First-principles data

* YPt2Si2 (Fmmm): DFT-r2SCAN interband part of Im ε(ω) at a photon energy of 3 eV 9.7, interband part of Im ε(ω) at a photon energy of 5 eV 8.2
* Mn<sub>5</sub>Fe (Cmmm, #65): DFT-r2SCAN logarithmic volume derivative of the magnetic moment 0.83, bulk modulus B 81.7 GPa